Computed values

crystal & space group & case & functional & result \\
\hline
Ag1 Al1 Cu1 Sc1 & No. 216 & - & DFT (PBEsol) & elastic stiffness constant C$_{44}$ 58.75 GPa; Poisson's ratio ν$_{H}$ in the Hill approximation 0.348; longitudinal wave speed c$_{L}$ in a polycrystal 5.068 km/s; transverse elastic wave velocity in the polycrystal 2.448 km/s; Debye temperature from elastic constants 325.7 K \\
Co1 Pt6 Sn1 & No. 123 & +2% biaxial strain in (001), no Poisson relaxation & DFT (r2SCAN) & net spin moment 0.5 μB per atom \\
Hf1 Nb1 Se2 Te2 & No. 156 & - & r2SCAN+rVV10 & lattice parameter along the a axis 3.724 angstrom; unit cell dimension c 13.08 angstrom; crystal density 7.237 g/cc; average nearest-neighbor distance ⟨d$_{NN}$⟩ 2.704 angstrom \\
Cu1 Ni2 Sn3 & No. 167 & same cell size and shape as Sn$_{3}$CuAg$_{2}$ & DFT (r2SCAN) & density of states within about 0.4 eV of the Fermi energy 0.602 states/eV per atom; polycrystalline shear modulus in the Voigt-Reuss-Hill approximation 24.00 GPa; isotropic Young's modulus in the Voigt–Reuss–Hill (VRH) scheme 56.25 GPa; elastic stiffness constant C$_{11}$ 56.23 GPa; elastic stiffness constant C$_{12}$ 12.60 GPa; elastic stiffness constant C$_{13}$ 14.88 GPa \\
Fe2Co2In & R-3m & - & HSE03 & calculated band gap E$_{g}$ 0.0 eV \\
ordered Sn$_{0.5}$Ge$_{0.5}$O$_{2}$ & No. 14 & - & HSEsol & calculated direct band gap 2.869 eV \\
YLuLa2O6 & P-3m1 & - & SG4 & polycrystalline shear modulus in the Voigt-Reuss-Hill approximation 31.55 GPa; isotropic Young's modulus in the Voigt–Reuss–Hill (VRH) scheme 86.27 GPa; elastic stiffness constant C$_{11}$ 170.1 GPa; elastic stiffness constant C$_{12}$ 118.4 GPa; elastic stiffness constant C$_{13}$ 66.63 GPa \\
Hf4 Ni3 & No. 191 & same cell size and shape as Ta$_{4}$Ni$_{3}$ & DFT (PBEsol) & elastic stiffness constant C$_{33}$ 413.0 GPa; elastic stiffness constant C$_{44}$ 62.45 GPa; Poisson's ratio ν$_{H}$ in the Hill approximation 0.324; longitudinal wave speed c$_{L}$ in a polycrystal 4.916 km/s; transverse elastic wave velocity in the polycrystal 2.510 km/s; Debye temperature from elastic constants 344.6 K \\